Calculated properties

- 4H-SnS2 (P6_3mc): rev-vdW-DF2 onset of strong absorption (10 per μm) 2.053 eV, reflectance at 589 nm 32.86 %, refractive index at 589 nm 3.605, extinction coefficient at 589 nm 0.521, refractive index at 193 nm 1.908, extinction coefficient at 193 nm 2.814; vs observed: SnS2 (P-3m1): refractive index 2.16 (along c)
- NaLi2AcP2 (P-3m1): hybrid DFT (HSE06) onset of strong absorption (10 per μm) 2.203 eV, reflectance at 589 nm 31.61 %, refractive index at 589 nm 3.530, extinction coefficient at 589 nm 0.351, refractive index at 193 nm 2.125, extinction coefficient at 193 nm 2.358